[OFR2] Pb2AuNi [P-3m1]: volume = 21.4 Å³ per atom
[r2SCAN meta-GGA] Zn2Ag2Sr3P4 [P-3m1]: volume = 22.3 Å³ per atom